Task: estimate the optB88-vdW result for Ge2SSe [Pmc21].
Answer: ΔE vs. Pmn21 order -0.356 meV atom⁻¹

Task: estimate the GFN1-xTB (tight binding) result for Ga3PAs2 [Imm2].
Answer: ΔE vs. Pmn21 order -4.244 meV atom⁻¹

Task: estimate the PBE result for Sn₂SSe [No. 26] (remark: doubtful: it includes the strain energy of another functional's geometry).
Answer: ΔE vs. Pmn21 order 0.933 meV atom⁻¹

Task: estimate the rev-vdW-DF2 result for SnGeS₂ [No. 26].
Answer: ΔE vs. Pmn21 order -3.268 meV atom⁻¹

Q: What does PBE+D3(BJ) give for GeSiO₄ [No. 12] (remark: doubtful: it includes the strain energy of another functional's geometry)?
A: The ΔE vs. Pmn21 order is -1.193 meV atom⁻¹.

Q: What does PBEsol give for YTaO4 [C2/c]?
A: The ΔE vs. Pmn21 order is 54.98 meV atom⁻¹.